When Ca4ScSe5 [I4/mmm, No. 139] is calculated with r2SCAN+rVV10, the absorptive part of the interband relative permittivity at 3 eV is 0.10 and the absorptive part of the interband relative permittivity at 5 eV is 6.7.

When B12U [Fm-3m, No. 225] is calculated with r²SCAN, the absorptive part of the interband relative permittivity at 0.5 eV is 35, the absorptive part of the interband relative permittivity at 0.75 eV is 30, the absorptive part of the interband relative permittivity at 1 eV is 19, the absorptive part of the interband relative permittivity at 1.25 eV is 17, the absorptive part of the interband relative permittivity at 1.5 eV is 17 and the absorptive part of the interband relative permittivity at 2 eV is 12.

We ran r²SCAN on Mg2Au3Bi [P4/mmm] and found that its absorptive part of the interband relative permittivity at 0.5 eV is 44, its absorptive part of the interband relative permittivity at 0.75 eV is 38, its absorptive part of the interband relative permittivity at 1 eV is 32, its absorptive part of the interband relative permittivity at 1.25 eV is 35, its absorptive part of the interband relative permittivity at 1.5 eV is 45 and its absorptive part of the interband relative permittivity at 2 eV is 19.

When PSiV [C2/m, No. 12] is calculated with r²SCAN, the absorptive part of the interband relative permittivity at 0.5 eV is 5.2, the absorptive part of the interband relative permittivity at 0.75 eV is 6.9, the absorptive part of the interband relative permittivity at 1 eV is 13, the absorptive part of the interband relative permittivity at 1.25 eV is 17, the absorptive part of the interband relative permittivity at 1.5 eV is 27 and the absorptive part of the interband relative permittivity at 2 eV is 28.

We ran r²SCAN on SeTeZr2 [P4mm, No. 99] and found that its absorptive part of the interband relative permittivity at 3 eV is 7.6 and its absorptive part of the interband relative permittivity at 5 eV is 9.0.

We ran r2SCAN+rVV10 on Bi3SbAs4 [Pm-3m] and found that its absorptive part of the interband relative permittivity at 3 eV is 2.5 and its absorptive part of the interband relative permittivity at 5 eV is 0.53.

We ran r²SCAN on CuGe3La2Zn4 [P-4m2, No. 115] and found that its absorptive part of the interband relative permittivity at 3 eV is 19 and its absorptive part of the interband relative permittivity at 5 eV is 8.4.

When CoGeMn [P-62m, No. 189] is calculated with r²SCAN, the absorptive part of the interband relative permittivity at 0.5 eV is 49, the absorptive part of the interband relative permittivity at 0.75 eV is 41, the absorptive part of the interband relative permittivity at 1 eV is 26, the absorptive part of the interband relative permittivity at 1.25 eV is 19, the absorptive part of the interband relative permittivity at 1.5 eV is 19 and the absorptive part of the interband relative permittivity at 2 eV is 25.